Calculated properties

wurtzite BeO, Be-site vanadium; DFT (r2SCAN); nearest-neighbour distance d_NN of V (neighbour: O), charge -2: 1.98 angstrom; Δr(V) from the lattice site, q = -2: 0.16 angstrom; nearest-neighbour distance d_NN of V (neighbour: O), charge -3: 1.98 angstrom; Δr(V) from the lattice site, q = -3: 0.18 angstrom